First-principles data

We ran DFT (PBE) on a neutral Tl monovacancy in TlCl (thallium(I) chloride) (space group Fm-3m, cubic) (32-atom host supercell) (remark: doubtful) and found that its net spin magnetization integrated over the cell is 0.011 μB and its maximum local spin moment is 0.001 μB.

When a neutral single vacancy (site 1 of 2) in 4H-germanium (32-atom host supercell) is calculated with DFT (PBEsol) (remark: doubtful), the net spin magnetization integrated over the cell is 0.325 μB and the maximum local spin moment is 0.016 μB.

We ran DFT (PBE) on a B-for-Si substitution (site 1 of 2) in SnHfSi2O8 (space group I-4m2, tetragonal) (dopant: B, 25%) and found that its net spin magnetization integrated over the cell is 1 μB and its maximum local spin moment is 0.166 μB.

We ran revPBE on neutral antisite Al on the As sublattice (site 1 of 2) in Al4InP3As2 (space group Cm, monoclinic) (30-atom host supercell) (remark: doubtful: the moment doesn't fit the electron count, so bands are partly filled on this k-mesh) and found that its net spin magnetization integrated over the cell is 0.667 μB and its maximum local spin moment is 0.070 μB.

We ran DFT-LDA on an O-for-Cl substitution in β-zirconium nitride chloride (1 of 8 replaced) (remark: doubtful) and found that its net spin magnetization integrated over the cell is 0.157 μB and its maximum local spin moment is 0.039 μB.

When a neutral Cu interstitial in Pb2SnI6 (space group P-3m1) (36-atom cell) is calculated with PBE+D3(BJ) (remark: doubtful: the moment doesn't fit the electron count, so bands are partly filled on this k-mesh), the net spin magnetization integrated over the cell is 0.584 μB and the maximum local spin moment is 0.108 μB.

We ran r2SCAN+D4 on a neutral Cd monovacancy (site 3 of 4) in Zn2Cd4S3Se3 (space group P3m1, trigonal) (36-atom host supercell) (remark: doubtful: the moment doesn't fit the electron count, so bands are partly filled on this k-mesh) and found that its net spin magnetization integrated over the cell is 0.518 μB and its maximum local spin moment is 0.083 μB.

When a C-for-N substitution (next to 6 Sc) in Sc4YN5 (space group C2/m, monoclinic) (1 of 15 replaced) is calculated with r2SCAN meta-GGA (remark: doubtful: the moment doesn't fit the electron count, so bands are partly filled on this k-mesh), the net spin magnetization integrated over the cell is 0.629 μB and the maximum local spin moment is 0.154 μB.